MoVN (#156) | PBEsol | ρλ figure of merit for basal-plane transport: 7.126 10⁻¹⁶ Ω m² | ρλ figure of merit for c-axis transport: 5.601 10⁻¹⁶ Ω m²
Nb5Cr (#65) | r2SCAN | lowest optical phonon frequency at Γ (imaginary shown as negative): 124.8 1/cm